Calculated properties

* hexagonal TlBiS2 (thallium bismuth sulfide) [P6_3/mmc, hexagonal]: r2SCAN lightest principal electron mass 0.20 mₑ, maximum directional electron effective mass 0.23 mₑ, conduction-band density of states effective mass 0.46 mₑ, energy separation to the next conduction band at the CBM 1.11 eV, smallest vertical gap to the next band up among states near the conduction band edge 0.68 eV, lowest hole effective mass in any crystal direction 0.23 mₑ
* rhombohedral CaMg4SiSb2 [R-3m, rhombohedral]: r2SCAN lightest principal electron mass 0.20 mₑ, maximum directional electron effective mass 0.78 mₑ, conduction-band density of states effective mass 0.86 mₑ, energy separation to the next conduction band at the CBM 1.12 eV, smallest vertical gap to the next band up among states near the conduction band edge 0.78 eV, lowest hole effective mass in any crystal direction 0.27 mₑ